Task: estimate the r²SCAN+rVV10 result for the reaction N-H* + MoOF4 → N-MoOF3* + HF at a full inhibitor layer of acetylacetone (enol) (bound by Hacac + NH2* → C5H7O2* + NH3; 3.4 per nm²) on amorphous Si3N4 with 4.3 NH2 and 4.3 NH per nm² (1.16 nm² cell) (remark: not checked against measurements; its edge-sharing tetrahedra may be unusually reactive; one patch of a glass that a learned potential made; the slab has a lower form).
Answer: reaction energy (from the separated reactants to the adsorbed products) 0.33 eV and reaction energy (from the separated reactants to the separated products) 0.71 eV

Task: estimate the RPBE result for the migration of a substitutional Hf impurity atom into a neighboring V_Cu in Cu (Fm-3m) (2.53 Å hop along (0, 0.5, 0.5) in fractional coordinates) (remark: not checked against measurements; may depend on the cell's size).
Answer: energy barrier 0.26 eV

Task: estimate the r²SCAN ΔSCF on HSE06 geometries result for a Hf atom (bonded to 6 O at 2.06 to 2.29 Å; 0.0 Å from the defect's centre; 2.0 Å into the amorphous HfO2 from the interface) at a regular Hf atom (as a self-trapping site) (charge -1; spin moment 1 μB; 2.0 Å into the amorphous HfO2 from the interface) in a stack of HfO2 on SiO2 (both amorphous) (remark: atoms' shifts narrowly missed their lab check; one small model of the interface; the mean of any spin-split line; includes a wider rearrangement of the stack; the frozen core made Hf's shifts 21% too large in test molecules).
Answer: core-level Hf 4f binding-energy shift (relative to the mean line inside the amorphous HfO2 without the defect) -0.95 eV

Task: estimate the rev-vdW-DF2 result for CH3 on the Co/Si-terminated (100) surface of CoSi.
Answer: shortest bond from adsorbate C to surface Si 1.93 Å, shortest bond from adsorbate C to surface Co 2.35 Å, shortest bond from adsorbate H to surface Co 1.84 Å and longest C-H bond length within the adsorbate 1.15 Å

Task: estimate the r²SCAN+rVV10//rev-vdW-DF2 result for CH3CC adsorbed on Ru(0001) with a precoverage of 2.0 CN nm⁻² (surface cell area 1.02 nm²) (remark: the same calculation in rev-vdW-DF2 missed its lab check on clean surfaces).
Answer: formation energy (against CH4(g) and H2(g)) 2.52 eV and change in adsorption energy from the clean surface (positive if weaker) 0.06 eV

Q: What does HSE06 give for Br on O's site in α-Al2O3 (R-3c) (net spin 1 μB at charge +2 and 0 μB at charge +1, in a metastable form at charge +2) (remark: one charge is never the lowest (negative U); from an extrapolated curve; such values missed their lab check)?
A: The relaxation energy (charge +2, from the geometry of charge +1) is 1.05 eV and the Huang Rhys factor (charge +2, from the geometry of charge +1) is 27.

Q: What does HSE06 on r²SCAN geometries give for bulk GaAs (F-43m) in which C substitutes for 6.25% of the Ga (N_C = 1.4×10²¹ cm⁻³) (without spin-orbit coupling, periodic arrangement of neutral dopant atoms, undoped bulk r2SCAN cell dimensions) (remark: not checked against measurements; its carriers are neither clearly free nor bound)?
A: The shift of the valence band edge on doping (aligned at the host's cores) is -0.045 eV, the spectral weight kept by the valence band edge is 93 %, the share of the valence band edge on C is 1.2 % and the spin splitting of the valence band edge (minority minus majority) is 0.018 eV.

Task: estimate the HSE06 result for a substitutional Au dopant in Si-I (lowest-energy structure taken separately for each charge) (remark: the spin is unsure).
Answer: relaxation volume (charge 0) 2.5 Å³, slope of the formation energy with tensile biaxial strain in the (001) plane (charge 0, minimum over orientations) -140 meV/%, slope of the formation energy with tensile biaxial strain in the (001) plane (charge 0, maximum over orientations) 41 meV/%, slope of the formation energy with tensile strain under uniaxial stress along [110] (charge 0, minimum over orientations) -110 meV/% and slope of the formation energy with tensile strain under uniaxial stress along [110] (charge 0, maximum over orientations) 19 meV/%